First-principles data

1. the first intermediate in the aqueous cleavage of the Si-Si bond of SiH2(OH)-Si(SiH3)(GeH3)2 (a cluster model of SiGe) by HF, 3 further explicit waters, etchant at 1 mol/L, associative path; at this point: adduct: ωB97M-V/SMD//B3LYP-D4 WBI(Si–Si_leaving) 0.89, IAO charge on the central Si atom 1.00 e, IAO-derived partial atomic charge on the Si being displaced -0.15 e, Wiberg bond index (WBI) for the new Si-F bond 0.36
2. the first transition state in the aqueous oxidation of the Si-Si bond of Si(OH)3-SiH3 (a cluster model of silicon) by H2O2, 3 further explicit waters, etchant at 1 mol/L, multistep oxidation; at this point: Si-O forms and H transfer: ωB97M-V/SMD//B3LYP-D4 WBI(Si–Si_leaving) 0.88, IAO charge on the central Si atom 1.51 e, IAO-derived partial atomic charge on the Si being displaced 0.27 e, WBI(Si–O, forming) 0.36
3. Si(SiH3)(PH2)(OH)-SiH3(aq), reactant, before attack at the bond written as a dash: ωB97M-V/SMD//B3LYP-D4 WBI(Si–Si_leaving) 0.97, IAO charge on the central Si atom 0.65 e, IAO-derived partial atomic charge on the Si being displaced 0.38 e, energy of the highest occupied molecular orbital -9.195 eV, E(LUMO) (may correspond to a diffuse state) 0.845 eV
4. second transition state in the aqueous cleavage of the Si-Si bond of Si(OH)F2-SiH3 (a cluster model of silicon) by OH⁻, 3 further explicit waters, etchant at 1 mol/L, associative path; at this point: Si-Si breaks and H transfer: ωB97M-V/SMD//B3LYP-D4 WBI(Si–Si_leaving) 0.24, IAO charge on the central Si atom 1.96 e, IAO-derived partial atomic charge on the Si being displaced -0.24 e
5. second intermediate in the aqueous cleavage of the Si-Si bond of SiH-Si across the dimer of a nine-atom cage cut from Si(100) and capped with H (a cluster model of silicon) by F⁻, 3 further explicit waters, etchant at 1 mol/L, associative path; at this point: with the bond broken and a new group on the center: ωB97M-V/SMD//B3LYP-D4 WBI(Si–Si_leaving) 0.05, IAO charge on the central Si atom 0.73 e, IAO-derived partial atomic charge on the Si being displaced -0.44 e, Wiberg bond index (WBI) for the new Si-F bond 0.57
6. first intermediate in the aqueous cleavage of the Si-Si bond of Si(SiH3)F2-SiH3 (a cluster model of silicon) by water (helped by HF), 3 further explicit waters, etchant at 1 mol/L, associative path; at this point: adduct: ωB97M-V/SMD//B3LYP-D4 WBI(Si–Si_leaving) 0.92, IAO charge on the central Si atom 1.16 e, IAO-derived partial atomic charge on the Si being displaced 0.32 e, Wiberg bond index (WBI) for the new Si-O bond 0.65
7. first transition state in the aqueous cleavage of the Si-Si bond of Si(OH)3-SiH3 (a cluster model of silicon) by HF, 1 further explicit water, etchant at 1 mol/L, associative path; at this point: Si-F forms and 2 H transfers: ωB97M-V/SMD//B3LYP-D4 WBI(Si–Si_leaving) 0.89, IAO charge on the central Si atom 1.54 e, IAO-derived partial atomic charge on the Si being displaced 0.30 e, WBI(Si–F, forming) 0.30
8. first transition state in the aqueous cleavage of the Si-Si bond of Si(SiH3)2(OH)-SiH3 (a cluster model of silicon) by HF2⁻, 3 further explicit waters, etchant at 1 mol/L, associative path; at this point: Si-F forms: ωB97M-V/SMD//B3LYP-D4 WBI(Si–Si_leaving) 0.89, IAO charge on the central Si atom 0.61 e, IAO-derived partial atomic charge on the Si being displaced 0.27 e, WBI(Si–F, forming) 0.17